Simulation summary

Crystal, Case, Theory, Remark, Desorption energy of the volatile etch product [eV]
clean wurtzite ZnO(101̄0) surface, "reaction ZnCl2(CO)2* + 2 H* (on O) → Zn vacancy holding 2 H + ZnCl2(CO)2(g) at a top Zn atom (originally bonded to 3 O), surface area of 1.34 nm² per cell", ωB97M-V//r2SCAN+rVV10, not checked against measurements; a state may be metastable, 3.09
CoCl₂(101̄4) slab with one more CoCl₂ unit, "reaction Co(py)2* + 2 Cl* → CoCl2(py)2(g) (py = pyridine) at the added Co atom (originally bonded to 4 Cl), surface area of 1.49 nm² per cell", HSE06-D3(BJ)//r2SCAN+rVV10, not checked against measurements, 1.66
m-HfO₂(1̄11) chlorinated to 9.2 Cl per nm², "reaction Hf(NH3)2* + 4 Cl* → Hf vacancy + HfCl4(NH3)2(g) at a top Hf atom (originally bonded to 4 O and 3 Cl), surface area of 1.31 nm² per cell", HSE06-D3(BJ)//r2SCAN+rVV10, not checked against measurements; includes the strain of a crowded layer; may include a rearrangement of the surface, 2.12
"fluorinated alpha-Al₂O₃(0001), 15.3 F/nm²", "reaction Al(acnac)2* + F* → Al vacancy + AlF(acnac)2(g) (acnac = 4-iminopent-2-en-2-olate) at a top Al atom (originally bonded to 3 O and 3 F), surface area of 1.37 nm² per cell", RPBE//r2SCAN+rVV10, not checked against measurements; a state may be metastable; crowded by its periodic images, 0.13
(101̄4) MnCl₂ surface, "reaction Mn(CO)2* + 2 Cl* → Mn vacancy + MnCl2(CO)2(g) at a top Mn atom (originally bonded to 5 Cl), surface area of 1.58 nm² per cell", RPBE//r2SCAN+rVV10, not checked against measurements; a state may be metastable; another spin state is close in energy, 0.07
(010) YF₃ surface, "reaction Y(acac)* + 2 F* → Y vacancy + YF2(acac)(g) at a top Y atom (originally bonded to 8 F), surface area of 1.66 nm² per cell", RPBE//r2SCAN+rVV10, not checked against measurements, 2.15
(111) surface of copper with one adatom, "reaction CuCl2(PMe3)* → CuCl2(PMe3)(g) at the added Cu atom (originally bonded to 3 Cu), surface area of 1.37 nm² per cell", RPBE//r2SCAN+rVV10, not checked against measurements; a ligand lies nearer to the terrace than to the adatom; a state may be metastable, 1.08
Ru(0001) with an adatom, "reaction RuCl2(CO)2* → RuCl2(CO)2(g) at the added Ru atom (originally bonded to 3 Ru), 1.57 nm² cell", r2SCAN+rVV10, not checked against measurements; a state may be metastable; its electronic state is in doubt, 5.01
five-coordinate site of ScF₃(100), "reaction Sc(py)* + 3 F* → Sc vacancy + ScF3(py)(g) (py = pyridine) at a top Sc atom (originally bonded to 5 F), surface area of 1.62 nm² per cell", ωB97M-V//r2SCAN+rVV10, not checked against measurements; the vacancy's form may be peculiar to r2SCAN+rVV10, 5.71
amorphous HfF₄, "reaction Hf(NH3)2* + 4 F* → Hf vacancy + HfF4(NH3)2(g) at a top Hf atom (originally bonded to 6 F), surface area of 1.39 nm² per cell", ωB97M-V//r2SCAN+rVV10, not checked against measurements; one site of one small amorphous model, 3.87
(100) HfF₄ surface, "reaction HfCl2* + 2 F* → Hf vacancy + HfF2Cl2(g) at a top Hf atom (originally bonded to 6 F), surface area of 1.52 nm² per cell", HSE06-D3(BJ)//r2SCAN+rVV10, not checked against measurements; a state may be metastable, 3.06
F-terminated m-ZrO₂(1̄11) (18.0 F nm⁻²), "reaction Zr(py)2* + 4 F* → Zr vacancy + ZrF4(py)2(g) (py = pyridine) at a top Zr atom (originally bonded to already come out onto the surface, 6.4 Å from its site, and has 6 F), restructured surface, 1.33 nm² supercell", RPBE//r2SCAN+rVV10, "not checked against measurements; crowded by its periodic images; includes a rearrangement of the surface; the surface has many rebuilt forms, and lower ones may exist; the surface is metastable, as it has a lower form", 0.48
fluorinated anatase TiO₂(101) at an F density of 10.3 per nm², "reaction Ti(acac)* + 3 F* → Ti vacancy + TiF3(acac)(g) at a top Ti atom (originally bonded to 4 O and 2 F), surface area of 1.16 nm² per cell", HSE06-D3(BJ)//r2SCAN+rVV10, not checked against measurements, 3.84
surface-fluorinated bixbyite Y₂O₃(111) (F coverage: 3.1 atoms/nm²), "reaction Y(hfac)* + 2 F* → Y vacancy + YF2(hfac)(g) at a top Y atom (originally bonded to 3 O and 3 F), surface area of 1.94 nm² per cell", ωB97M-V//r2SCAN+rVV10, not checked against measurements; a state may be metastable, 8.11
"fluorinated β-Ga2O3(010), with 11.6 F per nm²", "reaction Ga(tfac)* + 2 F* → Ga vacancy + GaF2(tfac)(g) (tfac = trifluoroacetylacetonate) at a top Ga atom (originally bonded to 3 F and 2 O), 1.37 nm² cell", HSE06-D3(BJ)//r2SCAN+rVV10, "not checked against measurements; a state may be metastable; the surface is metastable, as it has a lower form", 4.23
(0001) surface of cobalt with one adatom, "reaction Co(PF3)2* → Co(PF3)2(g) at the added Co atom (originally bonded to 3 Co), surface area of 1.31 nm² per cell", RPBE//r2SCAN+rVV10, not checked against measurements; a state may be metastable, 2.15